Calculated properties

rev-vdW-DF2 run on Ag5Cu in P-3m1, no. 164, lithium replacing copper, 1 out of 4 finished: density of states within about 0.4 eV of the Fermi energy = 0.254 states/eV per atom
MS0 run on Hf3NbC4 in Cmmm, no. 65, silicon replacing carbon (next to 4 Hf and 2 Nb), 1 out of 16 finished: density of states within about 0.4 eV of the Fermi energy = 0.230 states/eV per atom